First-principles data

At the DFT-r2SCAN level, an O atom (bonded to 2 In and 1 Ga; 2.69 Å from the defect) at an O vacancy holding one H (charge -1; as H on metal; the missing O was bonded to 2 In and 1 Ga; nearest metals Ga at 1.6 Å, In at 2.3 Å, Ga at 3.3 Å, In at 3.6 Å and In at 3.7 Å) in amorphous InGaZnO4 of low density (4.75 g/cm³) (remark: not checked against measurements; a learned potential made the glass; metals trap two of the electrons, and in HSE06 such forms are almost never as stable as charge +1; without the cell's charged background, about 0.2 eV higher per unit of positive charge; with the core hole its sign may differ) shows an initial-state chemical shift of the O 1s binding energy from its mean in the defect-free film of -0.18 eV and a defect-induced initial-state shift in the O 1s binding energy of the same atom of -0.25 eV.